Calculated properties

Task: estimate the harmonic transition-state theory on RPBE//rev-vdW-DF2 result for the reaction SiF3CH3* → CH3* + SiF3* on Ru(0001) (remark: the reactant is unbound in this method, so this means little).
Answer: log10 of the forward rate constant in s⁻¹ (200 °C) -3.1, log10 of the forward rate constant in s⁻¹ (300 °C) -0.7 and log10 of the forward rate constant in s⁻¹ (400 °C) 1.0

Task: estimate the harmonic transition-state theory on RPBE//rev-vdW-DF2 result for the decomposition of surface-bound CH₃CHOH to surface-bound CH₂CHOH and hydrogen adatom on Mo(110).
Answer: log10 of the forward rate constant in s⁻¹ (200 °C) 8.8, log10 of the forward rate constant in s⁻¹ (300 °C) 9.5, log10 of the forward rate constant in s⁻¹ (400 °C) 10.0 and log10 of the backward rate constant in s⁻¹ (300 °C, per site at unit coverages) 5.7